Crystal  Space group  Case  Functional  Bulk modulus [GPa]
BaCaHgP2  P1  P1 order with 64% unlike pairs  PET-MAD-S 1.6+D3(BJ) (machine-learned potential)  45